At the r²SCAN level, interstitial palladium diffusion in cubic Sc2O3 (No. 206) (path: the lowest for long-range travel, charge 0) (remark: a rival form or path lies close; not checked against measurements) shows a migration barrier at a hydrostatic volume change of -1.5% of 0.880 eV, a migration barrier at a hydrostatic volume change of +1.5% of 0.742 eV, a migration barrier at -2% biaxial strain in the (001) plane in the most favourable orientation of 0.839 eV, a migration barrier at +2% biaxial strain in the (001) plane in the most favourable orientation of 0.656 eV, a migration barrier at -1% strain under uniaxial stress along [110] in the most favourable orientation of 0.799 eV and a migration barrier at +1% strain under uniaxial stress along [110] in the most favourable orientation of 0.740 eV.